In the lab, Si0.8Ge0.2 (alloy, amorphous) shows an optical gap of 1.62 eV (film, hydrogenated (a-Si1-xGex:H), glow discharge). tetragonal GeSi4 in I-4m2, tetragonal was studied in SCAN, where its theoretical band gap equals 0.73 eV.

tetragonal BaAu2BP in I4mm, tetragonal was studied in vdW-DF (remark: doubtful: it relaxed to a cell whose proportions differ from the given one's by over 8%), where its theoretical band gap equals 0.00 eV.

Within DFT-HSE06, tetragonal Ca-Cd-Ga compound CaCdGa3 in I-4m2, tetragonal is found to have a theoretical band gap of 0.00 eV.

hexagonal WN2 (tungsten dinitride) in P-6m2, hexagonal (+2.4% biaxial strain in the (10-10) plane) was studied in DFT-r2SCAN, where its theoretical band gap equals 0.98 eV.